Calculated properties

At the r2SCAN+U level, monoclinic F6KMn (C2/m, #12) shows a largest atomic magnetic moment of 1.89 μ_B, a μ_0M_s of 0.21 T and an energy of the lowest non-ferromagnetic order relative to the ferromagnetic state of 8 meV per magnetic atom. At the r2SCAN meta-GGA level, monoclinic Co15Cu2Lu2 (C2/m, #12) shows a magnetic moment per atom of 1.32 μB per atom.